Crystal, Case, Method, Remark, Result
Mo(CH3NCH2)(N(CH3)2)3 adsorbed on Mo(110) precovered with 14.3 Si per nm², 1.75 nm² cell, rev-vdW-DF2, this method missed its lab check on clean surfaces; an adsorbed state may be short-lived, "formation energy referenced to solid Mo and gas-phase CH4, NH3 and H2 6.64 eV; E_ads − E_ads(clean surface), positive if weaker 1.95 eV"
CNH on the (0001) surface of ruthenium, -, optB88-vdW//rev-vdW-DF2, the same calculation in rev-vdW-DF2 missed its lab check, "formation energy taking CH4(g), NH3(g) and H2(g) as reference states 1.30 eV"
interstitial O in amorphous InGaZnO4 (cooling rate of 3 × 10¹² K/s), "at a site where it rests at charge 0 as a peroxide ion, with O bonded to Ga at 2.04 Å, Zn at 2.13 Å, In at 2.27 Å, and O bonded to In at 2.16 Å, In at 2.20 Å, Fermi level at the conduction band minimum, against ½O2", HSE06 (relaxed in HSE06), "a learned potential made the glass; not checked against measurements, and a related check on crystals missed; one site in one model; includes a lasting rearrangement of the glass", "E_form, charge state 0 0.61 eV"